First-principles data

According to r2SCAN, monoclinic lutetium molybdate (Lu₂Mo₃O₁₂) in C2/c has an occupation n_2p per O atom of 4.7 and a normalized first moment of the occupied O 2p projected density of states about the VBM of -2.19 eV. According to r2SCAN+rVV10, monoclinic Ti₂MnNa₂Te₆ in C2/m has an unsigned on-site spin magnetic moment (Mn, w/ SOC) of 4.26 μ_B, an unsigned on-site spin magnetic moment (Ti, w/ SOC) of 0.36 μ_B and a total spin moment M_spin with spin–orbit coupling (SOC) of 5.05 μB per formula unit. At the r2SCAN level, monoclinic NiPS in P2₁/c shows an electronic density of states at the Fermi level N(EF) of 0.42 per eV per atom. According to r2SCAN+U, monoclinic FeCuLaCaO₆ in Pc has an average volume per atom of 11 A^3/atom. According to r2SCAN+rVV10, tetragonal Bi₂GaLa₇N₂ in I4/mmm has a shortest La–N bond length of 2.44 Å, a shortest La–Bi bond length of 3.41 Å and a shortest La–Ga bond length of 3.44 Å. According to r2SCAN, orthorhombic Zr₂HfSc₃ in Pmmn has an average volume per atom of 24 A^3/atom. At the HSE06 level, trigonal Ca₂AsP in P3m1 shows a calculated energy gap of 0.5 eV. According to r2SCAN, orthorhombic CdAu₃Rb₄ in Pmm2 has a CIE 1976 lightness of 62, a CIELAB a* of -5, a b* value of -3 and a CIELAB chroma C* of 6.